Computed values

Co in P63/mmc, pure shear stress on the (10-10) plane in the [0001] direction
functional: DFT-PBEsol
separation of the neighboring cobalt atoms pulled apart most when sheared to 10.5% strain: 2.653 angstrom
separation of the neighboring cobalt atoms pulled apart most when sheared to 10.9% strain: 2.671 angstrom
separation of the neighboring cobalt atoms pulled apart most when sheared to 11.4% strain: 2.690 angstrom
separation of the neighboring cobalt atoms pulled apart most when sheared to 12.2% strain: 2.731 angstrom
separation of the neighboring cobalt atoms pulled apart most when sheared to 14% strain: 2.814 angstrom